Computed values

- the gas-phase ion-pair formation e⁻ + SiCpF3 → SiCpF2⁺ (rearranged) + F⁻ + e⁻: r2SCAN-D4//ωB97X-D3(BJ) (remark: not checked against measurements) thermochemical threshold energy at 0 K 10.16 eV
- H⁻ formation from gaseous SeH(NH₂) by electron-induced ion-pair dissociation, leaving Se(NH₂)⁺: B2GP-PLYP-D3(BJ)//ωB97X-D3(BJ) (remark: not checked against measurements) thermochemical threshold energy at 0 K 10.75 eV
- gas-phase DEA reaction BF(NH₂) + e⁻ → B(NH₂) + F⁻: B2GP-PLYP-D3(BJ)//ωB97X-D3(BJ) (remark: not checked against measurements) thermochemical threshold energy at 0 K 2.29 eV
- the gas-phase ion-pair formation e⁻ + S(NH2)2 → H2NS⁺ + NH2⁻ + e⁻: PBE0-D3(BJ)//ωB97X-D3(BJ) (remark: not checked against measurements) thermochemical threshold energy at 0 K 10.81 eV
- gas-phase ion-pair formation e⁻ + Mo(O)Et → MoEt⁺ (rearranged) + O⁻ + e⁻: PBE0-D3(BJ)//ωB97X-D3(BJ) (remark: not checked against measurements) thermochemical threshold energy at 0 K 11.14 eV
- the gas-phase dissociative electron attachment e⁻ + Fe(NO) → Fe + NO⁻: CCSD(T)//ωB97X-D3(BJ) (remark: not checked against measurements; a ground state's spin is unsure) thermochemical threshold energy at 0 K 0.83 eV
- gas-phase ion-pair formation e⁻ + Ir(NMe2) → Ir⁻ + NMe2⁺ + e⁻: PBE0-D3(BJ)//ωB97X-D3(BJ) (remark: not checked against measurements; a ground state's spin is unsure; the ion is taken intact, though it has a lower isomer) thermochemical threshold energy at 0 K 10.00 eV
- gas-phase electron–RhHCl collision process yielding the RhH⁺ fragment ion, a neutral Cl atom and 2 free electrons: CCSD(T)//ωB97X-D3(BJ) (remark: not checked against measurements) thermochemical threshold energy at 0 K 11.57 eV
- gas-phase electron–SiF(OH)₃ collision process yielding the Si(OH)₃⁺ fragment ion, a neutral F atom and 2 free electrons: r2SCAN-D4//ωB97X-D3(BJ) (remark: not checked against measurements) thermochemical threshold energy at 0 K 13.70 eV
- gas-phase dissociative ionization e⁻ + Sn(OMe)3 → Sn(OMe)2 + OCH3⁺ (rearranged) + 2 e⁻: B2GP-PLYP-D3(BJ)//ωB97X-D3(BJ) (remark: not checked against measurements) thermochemical threshold energy at 0 K 8.32 eV
- gas-phase DEA reaction CrOCl₃ + e⁻ → CrCl₃ + O⁻: CCSD(T)//ωB97X-D3(BJ) (remark: not checked against measurements; some of this molecule's thresholds have a large triples correction) thermochemical threshold energy at 0 K 3.04 eV
- the gas-phase ion-pair formation e⁻ + MgI(OH) → Mg(OH)⁺ + I⁻ + e⁻: PBE0-D3(BJ)//ωB97X-D3(BJ) (remark: not checked against measurements) thermochemical threshold energy at 0 K 7.96 eV
- gas-phase dissociative electron attachment e⁻ + SiH3(SiMe3) → SiH3⁻ + SiMe3: ωB97M-V//ωB97X-D3(BJ) (remark: not checked against measurements) thermochemical threshold energy at 0 K 1.96 eV
- gas-phase dissociative electron attachment e⁻ + AsHMe2 → AsHMe⁻ + CH3: r2SCAN-D4//ωB97X-D3(BJ) (remark: not checked against measurements) thermochemical threshold energy at 0 K 1.65 eV
- F atom elimination from SnFCl₂ upon gas-phase electron capture to leave the SnCl₂⁻ anion: CCSD(T)//ωB97X-D3(BJ) (remark: not checked against measurements) thermochemical threshold energy at 0 K 1.28 eV
- gas-phase ion-pair formation e⁻ + NHiPr → (CH3)2CNH⁺ + H⁻ + e⁻, parent molecule: isopropylaminyl radical: B2GP-PLYP-D3(BJ)//ωB97X-D3(BJ) (remark: not checked against measurements) thermochemical threshold energy at 0 K 9.45 eV